V_La in rhombohedral LAO (spin-polarized, total moment 1 μB at charge state -2 and 0 μB at charge state -3) was studied in HSE06 + one-dimensional multiphonon theory (remark: from an extrapolated curve; near or past the s-wave limit, so it only shows fast capture; such values missed their lab check badly, and real capture can be far faster), where its hole capture cross section by direct multiphonon emission at room temperature for the defect in charge state -3 equals 4.8e-13 cm², its hole capture cross section by direct multiphonon emission at 150 K for the defect in charge state -3 equals 9.4e-13 cm², its hole capture cross section by direct multiphonon emission at 450 K for the defect in charge state -3 equals 3.1e-13 cm², its hole capture coefficient C_p at room temperature by direct multiphonon capture, initial charge state -3 equals 3.4e-06 cm³/s and its local Arrhenius activation energy of the cross-section for capturing a hole at charge -3, near 300 K equals -0.03 eV. Within HISS + one-dimensional multiphonon theory with HSE06 coupling, P on Si's site next to Sn on Si's site in α-quartz SiO2 [P3221] (net spin 1 μB at charge 0 and 0 μB at charge -1, in a metastable form at charge 0) (remark: one vibration describes it poorly; such values missed their lab check badly, and real capture can be far faster) is found to have a direct multiphonon-emission cross section for conduction-band electron capture at room temperature, q = 0 of 1.2e-17 cm².